First-principles data

Crystal  Symmetry  System  Functional  Remark  Result
Zr₂Al₂O₇ in non-crystalline form  -  one H2 molecule  rev-vdW-DF2 on r²SCAN+rVV10 geometries  not checked against measurements; a learned potential made the glass; for the intact gas, which may also react with the glass  solution energy at the lowest site (from the free gas, negative if bound, median over 5 cells) 0.21 eV
surface reaction SiH₃Cl(ads) → SiH₂Cl(ads) + H(ads) on Co/Si-terminated CoSi(100) initially covered with CO at 3.4 per nm²  -  periodic surface cell of 1.17 square nanometres  harmonic transition-state theory on rev-vdW-DF2  this method missed its lab check on clean surfaces' barriers; it may split as it lands  log10 of the forward rate constant in s⁻¹ (200 °C) 10.4; log10 of the forward rate constant in s⁻¹ (300 °C) 10.9; log10 of the forward rate constant in s⁻¹ (400 °C) 11.3
amorphous mixed oxide of indium, gallium and zinc in the atomic proportions 2:1:1  -  Ga atom (bonded to 4 O; 3.70 Å from the defect) at interstitial H (charge +1; as a hydroxyl; nearest metals Zn at 2.6 Å, In at 2.7 Å, In at 3.0 Å, In at 3.0 Å and In at 3.0 Å)  DFT-r2SCAN  not checked against measurements; a learned potential made the glass; includes a lasting rearrangement of the glass; without the cell's charged background, about 0.2 eV higher per unit of positive charge; with the core hole its sign may differ  initial-state Ga 1s binding-energy shift (relative to its element's mean in the defect-free film) -0.11 eV; initial-state Ga 1s binding-energy shift (relative to the same atom without the defect) 0.04 eV
Si₃H₈* + I* → SiH₃SiH₂SiH₂* + HI* on NbSi₂(101̄2) (Si termination, precovered with 5.2 I per nm²)  -  periodic surface cell of 1.53 square nanometres  harmonic transition-state theory on r²SCAN+rVV10//rev-vdW-DF2  the same calculation in rev-vdW-DF2 missed its lab check on clean surfaces' barriers; an adsorbed state may be short-lived; the barrier may be too high, as the path starts above the reactants' lowest state; the surface itself rearranges  log10 of the forward rate constant in s⁻¹ (200 °C, per site at unit coverages) -8.6; log10 of the forward rate constant in s⁻¹ (300 °C, per site at unit coverages) -5.0; log10 of the forward rate constant in s⁻¹ (400 °C, per site at unit coverages) -2.5
amorphous indium-gallium oxide (2:1 In:Ga)  -  O atom (bonded to 4 In; 3.49 Å from the defect) at interstitial H (charge -1; as a hydroxyl; nearest metals In at 2.5 Å, In at 2.6 Å, In at 2.7 Å, Ga at 2.8 Å and Ga at 3.1 Å)  HSE06 on r²SCAN geometries  such values missed their lab check; a learned potential made the glass; metals trap two of the electrons, and in HSE06 such forms are almost never as stable as charge +1; includes a lasting rearrangement of the glass  quadrupole coupling C_Q of ¹⁷O -2.41 MHz
RuCp2 adsorbed on Ru(10-15) precovered with 11.8 H per nm²  -  1.69 nm² cell  rev-vdW-DF2  this method missed its lab check on clean surfaces; an adsorbate's ring lies on the surface, and has nearly left its metal  adsorption energy (negative if bound) -2.27 eV
second saddle point on the path by which F⁻ cleaves the Mo–O bond of the MoO₃ model compound MoO₂(OH)-OMoO₂OH in water  -  no further explicit waters, etchant at 1 mol/L, a path on which the metal first binds the new group; at this point: Mo-O breaks  B3LYP-D4/C-PCM  the vibrations don't confirm a saddle  Mo-O distance (bond to the leaving group) 3.142 Å; magnitude of the imaginary frequency 24 cm-1
amorphous In-Ga-Zn oxide (In:Ga:Zn = 3:2:1)  -  O atom (bonded to 1 In and 2 Ga; 3.00 Å from the defect) at interstitial H (charge -1; as a hydroxyl; nearest metals Ga at 2.5 Å, In at 2.6 Å, Zn at 2.6 Å, Zn at 3.0 Å and In at 3.1 Å)  DFT-r2SCAN  not checked against measurements; a learned potential made the glass; it may ionize in a larger cell; metals trap two of the electrons, and in HSE06 such forms are almost never as stable as charge +1; includes a lasting rearrangement of the glass; without the cell's charged background, about 0.2 eV higher per unit of positive charge; with the core hole its sign may differ  initial-state O 1s binding-energy shift (relative to its element's mean in the defect-free film) 0.15 eV; initial-state O 1s binding-energy shift (relative to the same atom without the defect) 0.06 eV
AlH(CH3) adsorbed on Al/Rh-terminated RhAl(110) precovered with 5.9 Cl per nm²  -  1.01 nm² cell  r²SCAN+rVV10//rev-vdW-DF2  the same calculation in rev-vdW-DF2 missed its lab check on clean surfaces; a bond is so stretched that an adsorbate may be little more than its pieces  change in adsorption energy from the clean surface (positive if weaker) 0.00 eV
InP  F4̄3m, cubic  substitutional Ni on the In site at a perfect screw dislocation, Burgers vector 1/2⟨110⟩, line along ⟨110⟩, core structure: glide set, reconstructed with a double period, one defect per 16.7 Å of line  dielectric-dependent r²SCAN hybrid on r²SCAN geometries  the same calculation in r2SCAN missed its lab check in Si  binding energy to the dislocation (positive if they attract, Fermi level at mid-gap, charge 0 at the core and -1 in the bulk) 0.58 eV
alpha-AlF₃ (011̄2), 5-fold coordinated site  -  ligand transfer F* + Al(C2H5)3 → C2H5* + AlF(C2H5)2, which hands C2H5 to a top Al atom (originally bonded to 5 F), in-plane supercell area: 1.92 nm2  RPBE//r²SCAN+rVV10  r2SCAN+rVV10 missed its lab check on barriers; a higher saddle may lie on the way; a lower path may exist  activation barrier (from the adsorbed state) 0.96 eV; transition-state energy (relative to the separated reactants) 0.61 eV; reverse barrier (from an intermediate) 0.23 eV
polar orthorhombic (Pca21) Hf0.5Zr0.5O2 with Sr on 3.12% of the cation sites and compensating vacancies on 1.56% of the O sites  -  (001) film at -3% biaxial strain, one quasi-random Zr16Hf15SrO63 cell, uniform polarization reversal with the polar and spacer layers swapping roles  HSE06 on r²SCAN+rVV10 geometries  -  calculated band gap (at the transition state) 5.36 eV